DFT results

Calculations on Pb3Hg3Se5Te (P3m1) with DFT (PBEsol) yield a volume of 34.4 Å³/atom.
With HSE06 hybrid DFT, we obtain for MgCaO2 (R3m) (at 4 GPa) a calculated band gap of 4.76 eV.